Calculated properties

| Formula | Symmetry | Functional | Result |
|---|---|---|---|
| BiGaPt2 | P21/m, #11 | DFT (r2SCAN) | number of electrons in occupied 5d states per Pt atom 9.0; barycentre of the filled part of the Pt 5d band referenced to the Fermi energy -3.56 eV; number of electrons in occupied 4s states per Ga atom 1.2; barycentre of the filled part of the Ga 4s band referenced to the Fermi energy -7.11 eV; number of electrons in occupied 4p states per Ga atom 2.0; barycentre of the filled part of the Ga 4p band referenced to the Fermi energy -4.19 eV |
| AmCuBaS3 | Cmcm, #63 | DFT (r2SCAN) | number of electrons in occupied 5p states per Ba atom 6.0; barycentre of the filled part of the Ba 5p band referenced to the Fermi energy -13.20 eV; number of electrons in occupied 3d states per Cu atom 9.7; barycentre of the filled part of the Cu 3d band referenced to the Fermi energy -2.28 eV; number of electrons in occupied 6d states per Am atom 2.1; number of electrons in occupied 5f states per Am atom 6.4 |